- CaWF6 [Fm-3m]: DFT-PBEsol density of states within about 0.2 eV of the Fermi level 1.805 states/eV per atom
- V2AgGa [P21/m, No. 11]: DFT-r2SCAN density 7.868 g/cm³, mean distance to the nearest neighbour 2.567 Å, lattice constant a 4.266 Å, lattice constant b 3.123 Å, lattice constant c 8.885 Å, β of the conventional cell 94.81 °
- SrZnCl4 [I41/a], (001) surface, 3.6 Å film: DFT-r2SCAN electron affinity 2.45 eV
- Au2InSn, (11-20) film, about 8 Å thick (on the ordered crystal's own axes), with Al for the outermost In: DFT-PBEsol mean distance to the nearest neighbour 2.653 Å, height between the outermost atoms 5.625 Å, distance from a replaced site to the nearest atom of the rest of the film 2.545 Å